Calculated properties

Calculations on the aqueous-phase reaction between NH2OH and GeH(OH)(SiH3)2 forming GeH(OH)(ONH2)(SiH3) and SiH4 (purely implicit solvation in pure water, undissociated molecules at 1 M) with DLPNO-CCSD(T)/CBS//B3LYP-D4 plus ωB97M-V/SMD solvation (remark: checked against only a few measurements) yield a Gibbs free energy change for the reaction at 25 °C of -21.2 kJ/mol.